Computed values

r2SCAN gives a neutral S vacancy (site 3 of 3) in Ti2S3Se (P3m1) (24-atom cell) (remark: doubtful) a D(E) averaged from about 0.4 eV below to about 0.4 eV above EF of 0.423 states/eV per atom. PBE gives the (001) surface of rock-salt YBi (Fm-3m) (12.7 Å film) a D(E) averaged from about 0.2 eV below to about 0.2 eV above EF of 0.144 states/eV per atom. PET-MAD-S 1.6 (machine-learned potential) predicts that Sc3Pb(100) surface (I4/mmm, tetragonal) (6.5 Å film) has a surface energy γ of 1.24 J/m². WC predicts that the (11-20) surface of SnSiGe2 (R3m) (6.2 Å film, hydrogen-capped) has a CBM depth below vacuum of 3.37 eV. HSE06@PBE predicts that MgZn5O6 (P3m1, trigonal) has a calculated largest spacing between adjacent energy levels near the Fermi level of 2.712 eV and a calculated energy separation between the highest filled and lowest empty states of 2.712 eV. PBEsol gives the (11-20) surface of PbSnSeTe (R3m) (4.4 Å film) an ionization potential (IP) of 4.66 eV. r2SCAN predicts that PbSb2O6-type strontium metaantimonate(11-20) surface (5.4 Å film) (remark: doubtful: it includes the strain energy of another functional's geometry) has a surface energy γ of 1.18 J/m². PBEsol gives a neutral phosphorus interstitial in gallium phosphide (C2/m, monoclinic) (under -1% of biaxial strain in the (11-20) plane, 36-atom cell) (remark: doubtful) a total spin magnetic moment of the cell of 0.444 μB and a max. atomic spin moment ms of 0.052 μB.